Q: What does a mean-field microkinetic model on optB88-vdW//rev-vdW-DF2 (worse than guessing on published processes) give for thermal ALD cycle CoH(PF$_3$)$_4$/purge/O$_2$/purge/CH$_3$OH/purge for Co growth on Co(0001) (doses: 10 Pa for 2 s then 100 Pa for 10 s then 100 Pa for 10 s, with 5 s purges) (remark: this model missed its lab check; unlimited, CVD-like growth from an endless supply of gas, with solid Co3O4 favoured)?
A: The net Co growth per cycle (100 °C) is 0.19 atoms/nm².

Q: What does a mean-field microkinetic model on r²SCAN+rVV10//rev-vdW-DF2 (worse than guessing on published processes) give for thermal ALD of CoSi2 on Si-terminated CoSi2(111) from Co(CH2CHCH2)(CO)3, then SiH3CH3 (doses: 10 Pa for 2 s then 100 Pa for 10 s, with 5 s purges) (remark: this model missed its lab check; growth from the precursor alone may be false; the model has no sink for the precursor's carbon, so any that stays limits growth; unlimited, CVD-like growth from an endless supply of gas, with solid C favoured)?
A: The net Co growth per cycle (400 °C) is 8.7 atoms/nm² and the net Si growth per cycle (400 °C) is 17 atoms/nm².